{"compound": "α-cristobalite SiO2(101) slab with 4.9 single Si–OH groups per square nanometer of surface", "system": "reaction O-Zr(C5H5)(NMe2)2* + NH3 → O-Zr(NH2)(NMe2)2* + CpH (co-reactant's ligand exchange; following O-H* + ZrCp(NMe2)3 → O-Zr(C5H5)(NMe2)2* + HNMe2; the grafted Zr is bonded to one O of the surface), 1.63 nm² cell", "method": "r2SCAN+rVV10", "new Zr-N bond length in the product [Å]": 2.09}